Simulation summary

When the reaction MeOH → OMe* + H* (dissociative adsorption) on (2×2) oxygen-covered Ru(0001) surface at 1/4 monolayer coverage in hcp sites (1.01 nm² cell) is calculated with r²SCAN+rVV10, the transition-state Bader charge of the reacting Ru atom is 0.26 e and the transition-state Bader charge of the reacting H atom is 0.64 e.